Computed values

BeAlAsTe (space group Pmn21); AFQMC on cohesion (against r2SCAN+rVV10); correction by AFQMC to the cohesive energy: -0.13 eV per atom
MoFe$_3$O$_6$ (space group Ia-3); r2SCAN+U; density: 5.48 g/cm³; energy above competing phases: 28 meV/atom
K$_4$BN$_2$Cl (space group P321); r2SCAN meta-GGA; formation energy: -0.93 eV/atom
RuY$_3$Sb$_6$ (space group P2$_1$); r2SCAN+rVV10; formation energy: -0.86 eV/atom
ZnTi2GeS6 (space group Pnma); r2SCAN+rVV10; volume: 19.8 Å³/atom
HfSbSiSe6 (space group P-31m); r2SCAN+rVV10; formation energy: -0.63 eV/atom
MgTaN2 (space group P63/mmc); r2SCAN meta-GGA; volume: 10.4 Å³/atom
BaIn$_2$Se$_5$Sr (space group I4/mcm, #140); r2SCAN meta-GGA; theoretical least direct gap: 0.58 eV